Simulation summary

AlN(10-10), with one F on each top Al and one H on each top N, after adsorbing 1.1 HF per nm², reaction HF(g) → HF(surface, split or whole), 0.93 nm² surface cell by r2SCAN+rVV10 (remark: not checked against measurements) → average reaction energy from zero to this coverage -0.56 eV
4H-SiC in P63mc, Sc incorporated on the Si sublattice, Si(k) site, total magnetization 1 μ_B (q = 0) and 0 μ_B (q = -1) by DD-r2SCAN (remark: such values missed their lab check) → PL FWHM (0 K, electron capture, initial charge 0) 0.41 eV
hafnon (HfSiO4), vacant O site, overall spin moment 0 μB when the defect charge is -2, 1 μB when it is -3 by DD-r2SCAN (remark: the spin is unsure; a lower electronic state was found) → total mass-weighted distortion ΔQ (-2/-3) 1.86 amu^½ Å, largest shift in atomic position between the relaxed -2 and -3 charge states 0.12 angstrom
gas-phase dissociative ionization e⁻ + SiH(OEt) → SiH⁺ + OEt + 2 e⁻ by CCSD(T)//ωB97X-D3(BJ) (remark: not checked against measurements; a structure keeps a stray imaginary mode) → minimum energy thermochemically required for the reaction at 0 K 12.60 eV
cubic CeO2, Sc incorporated on the Ce sublattice by DD-RSH-CAM (remark: less sure for a partly filled d or f shell; r2SCAN misplaces the host's 4f levels; this method missed its lab check) → (1+/2+) thermodynamic transition level above the valence band edge 1.52 eV, (1+/2+) thermodynamic transition level below the conduction band edge 3.62 eV, (1-/1+) thermodynamic transition level above the valence band edge 1.96 eV, (1-/1+) thermodynamic transition level below the conduction band edge 3.17 eV
gaseous Mo(NtBu)(NMe2)2, name: (tert-butylimido)bis(dimethylamido)molybdenum by binary-encounter-Bethe (BEB) theory on Hartree-Fock orbitals with an ωB97M-V threshold (remark: not checked against measurements; Hartree-Fock's electronic state may differ from DFT's; a ground state's spin is unsure) → k_iz (Maxwellian, T_e = 2 eV) 2.5e-15 m³/s, k_iz (Maxwellian, T_e = 3 eV) 1.2e-14 m³/s, k_iz (Maxwellian, T_e = 5 eV) 5.5e-14 m³/s, k_iz (Maxwellian, T_e = 10 eV) 2.5e-13 m³/s
gas-phase dissociation Rh(MeCp)⁺ → Rh + MeCp⁺ by ωB97M-V//ωB97X-D3(BJ) (remark: not checked against measurements; a ground state's spin is unsure; an atom's spin-orbit lowering may be too small) → dissociation energy at 0 K 4.89 eV
elementary step CHCHCCH2O* + * → CHCHCCHO* + H* on Ru(10-15) by rev-vdW-DF2 (remark: this method missed its lab check) → intrinsic activation energy of the surface step, from the adsorbed reactant 0.60 eV
N_O defect in a-In-Ga-Zn-O with a cation ratio of In:Ga:Zn = 1:1:4, O site originally coordinated by two Ga at 1.84 and 1.88 Å and two Zn at 2.02 and 2.25 Å by r2SCAN meta-GGA (remark: a learned potential made the glass; not checked against measurements, and a related check on crystals missed; the RPA puts such levels lower in energy; one site in one model; includes a lasting rearrangement of the glass) → (1-/1+) thermodynamic transition level below the conduction band edge 0.49 eV
Ge in Fd-3m, decohesion at a (111) layer of interstitial hydrogen atoms, H coverage of the plane 7.16 atoms nm⁻² or 1 per primitive 1×1 cell, no net cell charge, cleavage through a 2.46 Å interlayer gap by r2SCAN+rVV10 on r2SCAN geometries (remark: not checked against measurements; the guests' form in the crystal is probably only metastable) → change in rigid work of separation per H atom relative to the pure crystal -1.70 eV, ideal cleavage strength (rigid separation, estimated at the opening where the r2SCAN stress peaks) 6.74 GPa, relative change in cohesive strength vs. the pure crystal (estimated at the r2SCAN peak-stress separation) -61.2 %
reaction Rh(acac)(CO)2* → Rh(acac)(CO)* + CO* on Rh(111) precovered with 23.5 B per nm², 1.57 nm² cell, acac: acetylacetonate by harmonic transition-state theory on r2SCAN+rVV10//rev-vdW-DF2 (remark: the same calculation in rev-vdW-DF2 missed its lab check on clean surfaces' barriers; the layer has a lower arrangement that the search missed; the surface itself rearranges; the search may have missed a lower arrangement of the layer; only an estimate, as no saddle converged; the slab's lower magnetic state isn't used; may be too fast, as any rise to the separated fragments isn't counted) → log10 of the reactive uptake coefficient per gas-surface collision at T = 300 °C 0.0
diamond cubic Si in Fd-3m, Zn at a substitutional site next to C at an interstitial site, charge -1, spin 1/2, about C2v symmetry, nucleus: Si with 1 Zn at 2.29 Å and 3 Si at 2.32 to 2.33 Å, 3.5 Å from the atom with the most spin, mean of 2 alike by r2SCAN on HSE06 geometries (remark: a lower, rearranged state exists; the isotropic part lacks core polarization) → Si-29 contact hyperfine constant -57.8 MHz, axial spin-dipolar term b of the ²⁹Si A-tensor (A∥ = a_iso + 2b) -3.95 MHz